DFT results

With PET-MAD-S 1.6 (machine-learned potential), we obtain for Ag$_4$Zn$_3$ (P6/mmm, hexagonal) a formation energy of 0.0 eV/atom.

With r2SCAN-L, we obtain for AgAuGa2Se4 (I-4) a formation energy of -0.4 eV/atom.

Calculations on Mg$_4$Au$_2$In (R$\bar{3}$m, rhombohedral) with r2SCAN+SOC (remark: doubtful: it includes the strain energy of another functional's geometry) yield a formation energy of -0.4 eV/atom.

Calculations on pentavanadium octasulfide (V$_5$S$_8$) (C2/m, monoclinic) with DFT (PBEsol) yield a formation energy of -1.1 eV/atom.